zinc-blende copper(I) chloride in F-43m
functional: BEEF-vdW
elastic modulus C33: 47.1 GPa
elastic modulus C44: 9.2 GPa
elastic modulus C66: 9.2 GPa
experiment: C44 = 13.6 GPa (cubic, single crystal, 298 K)